First-principles data

Formula	System	Theory	Remark	Mean ICOHP per H–Ga bond, added H with 1 Ga neighbours [eV]	Mean ICOBI per H–Ga bond, added H with 1 Ga neighbors
initially unpassivated GaAs(110) with hydrogen adsorbed to an areal density of 3.0 atoms/nm²	1.35 nm² cell	r²SCAN+rVV10	from a provisional projection	-5.88	0.91